Computed values

Task: estimate the HSE result for S on Si's site near the interface of pseudomorphic Si0.75Ge0.25 on Si(001) (z = 3.4 Å into Si, with z = 0 at interface 1) (remark: one site in one model; this method missed its lab check).
Answer: transition level above valence band of Si0.75Ge0.25 (+2/+1) 0.24 eV and transition level above valence band of Si0.75Ge0.25 (+1/0) 0.66 eV

Q: What does HISS give for Pt on Si's site near the interface of SiO2 on Si0.75Ge0.25(001) strained to Si (3.4 Å into the Si0.75Ge0.25 from interface 1) (remark: one site in one model; one charge is only metastable)?
A: The transition level above valence band of Si0.75Ge0.25 (+1/0) is -0.11 eV and the transition level above valence band of Si0.75Ge0.25 (-1/-2) is 1.27 eV.